Simulation summary

Crystal & Symmetry & Case & Theory & Remark & Ga 2p core-level shift relative to the perfect crystal [eV] & Initial-state Ga 2p binding-energy shift with respect to the pristine crystal [eV] & Final-state term of the Ga 2p CLS (referenced to the defect-free bulk) [eV] \\
\hline
InGaZnO4 & P2/m & P on O's site, Ga and Zn ordered in rows, charge +1, on the O site with 2 Ga at 1.90 Å and 2 Zn at 1.99 to 2.34 Å, atom: Ga with 4 O at 1.87 to 2.31 Å and 1 P at 2.28 Å, 2.3 Å from the defect & r2SCAN ΔSCF & such values missed their lab check, which had only other elements & -0.08 & 0.28 & -0.36 \\